According to SevenNet-l3i5+D3(BJ) (machine-learned potential), monoclinic SnPtS$_2$Se$_2$ [No. 6] has a lowest zone-centre optic mode frequency (negative when imaginary) of 71.29 cm⁻¹. According to PBEsol, In4GaSb5 [Imm2] has a lowest zone-centre optic mode frequency (negative when imaginary) of 34.56 cm⁻¹. At the LDA level, a two-dimensional (2D) nanosheet of hexagonal graphite (carbon) (4 layers) shows a lowest zone-centre optic mode frequency (negative when imaginary) of 19.76 cm⁻¹. At the SevenNet-l3i5+D3(BJ) (machine-learned potential) level, monoclinic Hf$_2$SnS$_6$ [No. 12] shows a lowest zone-centre optic mode frequency (negative when imaginary) of 53.02 cm⁻¹. According to PET-MAD-S 1.6 (machine-learned potential), hexagonal Ta$_2$AsP [No. 187] has a lowest zone-centre optic mode frequency (negative when imaginary) of 142.2 cm⁻¹. At the PBE level, orthorhombic VW$_2$Ge$_2$Si$_4$ [No. 69] shows a lowest zone-centre optic mode frequency (negative when imaginary) of 120.3 cm⁻¹. According to MACE-MPA-0 (machine-learned potential), orthorhombic TiCoCu$_2$ [No. 47] has a lowest zone-centre optic mode frequency (negative when imaginary) of 87.21 cm⁻¹. According to PET-OMat-S (machine-learned potential), trigonal MnCoS$_2$ [No. 164] has a lowest zone-centre optic mode frequency (negative when imaginary) of 130.1 cm⁻¹.